Simulation summary

formula & case & functional & remark & result \\
\hline
amorphous Si$_{3}$N$_{4}$ surface with 4.3 NH$_{2}$ nm⁻² and 4.3 NH nm⁻² & reaction N-H* + WOCl4 → N-WCl4(OH)*, supercell area of 1.16 nm² & ωB97M-V//r2SCAN+rVV10 & r2SCAN+rVV10 missed its lab check on barriers; includes a surface proton's move; its edge-sharing tetrahedra may be unusually reactive; one patch of a glass that a learned potential made; other bonds change too; the slab has a lower form & activation barrier from the adsorbed state 1.47 eV \\
low-cristobalite SiO$_{2}$(101) carrying 4.9 single silanol (≡Si–OH) sites per nm² & etch step (*CH2)2(*O)SiF + HCl(g) → (*CH2)2SiClF + *OH (HCl breaking the Si-O back bond; CH2 in place of two of the site's O neighbours), in-plane cell area of 1.63 nm² & rev-vdW-DF2//r2SCAN+rVV10 & r2SCAN+rVV10 missed its lab check on barriers; a higher saddle may lie on the way; the saddle covers only a later part of the step; the saddle covers only part of the step & activation energy from the adsorbed state 1.99 eV; TS energy relative to isolated reactants 1.50 eV; reverse barrier 1.05 eV \\
monoclinic HfO$_{2}$($\bar{1}$11) with hydroxyl coverages of 2.3 OH/nm² (terminal) and 2.3 OH/nm² (bridging) & reaction O-Hf(NMe2)3* → O-HfH(NMe2)2* + MeN=CH2 (β-hydride elimination; following O-H* + Hf(NMe2)4 → O-Hf(NMe2)3* + HNMe2; the grafted Hf is bonded to two O of the surface), surface supercell of 1.31 nm² & r2SCAN+rVV10 & not checked against measurements; the saddle may be that of another motion & activation barrier 1.94 eV; reverse reaction barrier relative to the adsorbed product state 0.23 eV; overall activation energy, largest rise from any state to a later one, with desorption included 2.52 eV \\
(111) surface of silicon with every outermost atom terminated by a single hydrogen atom & etch step (*Si)SiHCl2 → *SiH + SiCl2(g) (SiCl2 leaving), in-plane cell area of 1.15 nm² & HSE06-D3(BJ)//r2SCAN+rVV10 with a CCSD(T) cluster correction & r2SCAN+rVV10 missed its lab check on barriers & energy barrier 2.14 eV; activation energy of the reverse reaction starting from the adsorbed products 0.52 eV; overall activation energy (maximum energy rise from any state to any later state, desorption included) 2.14 eV \\
clean Si(001)-(2×1) with one subsurface Ge atom just below the reaction site & reaction PH3(g) → PH2* + H* (dissociative adsorption) at the two atoms of one dimer (bare Si and bare Si), surface supercell of 2.36 nm² & r2SCAN+rVV10 & this method missed its lab check on barriers & activation energy from the adsorbed state 0.71 eV; E$_{TS}$ relative to separated reactants -0.60 eV; reverse barrier 1.80 eV \\